First-principles data

compound  case  method  remark  integrated spin density in charge state +1 [Bohr magnetons]  peak single-atom spin from Hirshfeld population analysis, on Si, in the +1 charge state [Bohr magnetons]
N on C's site with added H near the interface of nitrided SiO2 on the polar faces of 4H-SiC  1.4 Å into 4H-SiC from interface 1, Si face (0001) of 4H-SiC against nitrided SiO2  HSE06  one site in one model; its depth differs with its charge  1  0.17